Task: estimate the HSE result for Zn3MgGe4As8 in P1.
Answer: mean Mg–neighbor distance (4 nearest neighbors) 2.584 Å

Task: estimate the r²SCAN result for MgZn5S2Se2Te2 in P1.
Answer: mean Mg–neighbor distance (4 nearest neighbors) 2.609 Å

Q: What does HSE give for ZnMg2SSeTe in C2?
A: The mean Mg–neighbor distance (4 nearest neighbors) is 2.586 Å and the mean Zn–neighbor distance (4 nearest neighbors) is 2.545 Å.

Task: estimate the r²SCAN result for Zn5MgSe6 in Cm.
Answer: mean Mg–neighbor distance (4 nearest neighbors) 2.538 Å and mean Zn–neighbor distance (4 nearest neighbors) 2.462 Å

Q: What does r²SCAN give for CdMgPt4La4 in C2/m?
A: The mean Mg–neighbor distance (4 nearest neighbors) is 2.752 Å and the mean Cd–neighbor distance (4 nearest neighbors) is 2.892 Å.

Task: estimate the r²SCAN result for Cd3MgAs8 in C222.
Answer: mean Mg–neighbor distance (4 nearest neighbors) 2.683 Å

Q: What does HSE give for Ba3Mg2CdO6 in C2?
A: The mean Mg–neighbor distance (4 nearest neighbors) is 1.965 Å and the mean Cd–neighbor distance (4 nearest neighbors) is 2.179 Å.

Task: estimate the HSE result for MgZnSn2P3Sb in P1.
Answer: mean Mg–neighbor distance (4 nearest neighbors) 2.597 Å

Q: What does r²SCAN give for MgCa5Se6 in Cm?
A: The mean Mg–neighbor distance (4 nearest neighbors) is 2.612 Å and the mean Ca–neighbor distance (4 nearest neighbors) is 2.835 Å.

Q: What does r²SCAN give for Mg6SSe2Te3 in Pm?
A: The mean Mg–neighbor distance (4 nearest neighbors) is 2.670 Å.

Task: estimate the HSE result for MgCdZn3SSe4 in Cm.
Answer: mean Mg–neighbor distance (4 nearest neighbors) 2.563 Å and mean Cd–neighbor distance (4 nearest neighbors) 2.596 Å

Task: estimate the r²SCAN result for Mg3Zn3S2Se2Te2 in P1.
Answer: mean Mg–neighbor distance (4 nearest neighbors) 2.601 Å

Q: What does GGA-PBEsol give for Cd3MgCa2Sb4 in Cm?
A: The mean Mg–neighbor distance (4 nearest neighbors) is 2.866 Å and the mean Cd–neighbor distance (4 nearest neighbors) is 2.886 Å.

Task: estimate the HSE result for Mg2Cd4Se5Te in Cm.
Answer: mean Mg–neighbor distance (4 nearest neighbors) 2.652 Å

Task: estimate the GGA-PBEsol result for CdMg3Ti8 in C2/m.
Answer: mean Mg–neighbor distance (4 nearest neighbors) 2.809 Å and mean Cd–neighbor distance (4 nearest neighbors) 2.809 Å

Task: estimate the HSE result for CdMgCa2Sr2As2Sb2 in Cm.
Answer: mean Mg–neighbor distance (4 nearest neighbors) 2.792 Å and mean Cd–neighbor distance (4 nearest neighbors) 2.829 Å